Within r2SCAN meta-GGA, TiV2O7 in Pa-3 is found to have a strongest Raman line of 744 cm-1, a strongest Raman line percent of area of 55, a strongest Raman line efficiency of 2300 ×10⁻⁹ per cm per sr, a total Raman efficiency of 4200 ×10⁻⁹ per cm per sr and a mean electronic permittivity of 4.86.
Bi3(TeO6)(BO3) in P6_3 was studied in r2SCAN meta-GGA, where its strongest Raman line equals 81 cm-1, its strongest Raman line percent of area equals 21, its strongest Raman line efficiency equals 410 ×10⁻⁹ per cm per sr, its total Raman efficiency equals 2000 ×10⁻⁹ per cm per sr and its mean electronic permittivity equals 4.75.